Simulation summary

| crystal | system | functional | remark | energy of the transition state relative to the gas-phase reactant [eV] |
|---|---|---|---|---|
| SiH₄(a) → SiH₃(a) + H(a) on the Mo(110) surface with a preadsorbed fluorine density of 7.1 atoms/nm² | surface cell area 1.12 nm² | optB88-vdW//rev-vdW-DF2 | the same calculation in rev-vdW-DF2 missed its lab check on clean surfaces' barriers; the layer rearranges into a higher form than its reference, and a lower one may exist | -1.53 |
| reaction Ru(dmbd)(CO)3* → Ru(CO)3* + dmbd* on Ru(0001) precovered with 0.6 dmbd per nm² | 1.59 nm² cell, dmbd: 2,3-dimethylbutadiene | optB88-vdW//rev-vdW-DF2 | the same calculation in rev-vdW-DF2 missed its lab check on clean surfaces' barriers; DFT didn't follow the whole path | -2.35 |
| decomposition of adsorbed (CH₃)₂NNH₂ to adsorbed N(CH₃)₂ and adsorbed NH₂ on Ir(111) with 11.6 preadsorbed F atoms per nm² | surface cell area 1.03 nm² | r²SCAN+rVV10//rev-vdW-DF2 | the same calculation in rev-vdW-DF2 missed its lab check on clean surfaces' barriers; any barrier to entering the layer is left out | -3.53 |
| O₂* → 2 O* on CH₂CHCH₂-precovered Rh(111) (2.0 CH₂CHCH₂/nm²) | surface cell area 1.01 nm² | rev-vdW-DF2 | this method missed its lab check on clean surfaces' barriers; any barrier to entering the layer is left out | -1.78 |
| reaction Cu(dmap)2* → Cu(CH3N(CH3)CH2C(CH3)O)(dmap)* + H* on Al-terminated θ-CuAl2(001) precovered with 21.9 Cu per nm² | 1.83 nm² cell, dmap: 1-dimethylamino-2-propoxide | rev-vdW-DF2 | this method missed its lab check on clean surfaces' barriers; the layer has a lower arrangement that the search missed; the barrier may be far too high, as the path may not begin at the reactant's lowest pose; the surface itself rearranges; the layer rearranges into a lower form than its reference; the layer is metastable | -2.85 |